DFT results

[r²SCAN+rVV10] CsNpPuCl6 (#15): electron effective mass for density of states calculations = 21 m_e, effective density of states at the conduction band edge at room temperature = 2.4e+21 cm^-3, separation between the lowest conduction band and the next one of the same spin = 0.00 eV, valence band DOS mass = 18 m_e, effective density of states in the valence band at room temperature = 1.9e+21 cm^-3, E(VB) − E(VB−1) in the spin channel of the valence-band maximum = 0.00 eV
[r²SCAN] CsAlPH (P63mc): electron effective mass for density of states calculations = 1.1 m_e, effective density of states at the conduction band edge at room temperature = 2.9e+19 cm^-3, gap to the next-higher conduction band = 0.36 eV, valence-band hole effective mass = 1.2 m_e, valence band DOS mass = 1.8 m_e, effective density of states in the valence band at room temperature = 6.1e+19 cm^-3